First-principles data

PBEsol on HSE06 geometries run on zinc monoxide, Zn-site Si paired with a Zn vacancy (SiZn–VZn), charge +1, spin 1/2, about C1 symmetry, nucleus: Zn with 4 O at 1.93 to 2.01 Å, 2.01 Å from the atom with the most spin (remark: the isotropic part lacks core polarization) finished: isotropic part of the zinc-67 hyperfine coupling = -13.3 MHz, ⁶⁷Zn anisotropic hyperfine constant b (A∥ = a + 2b) = 2.56 MHz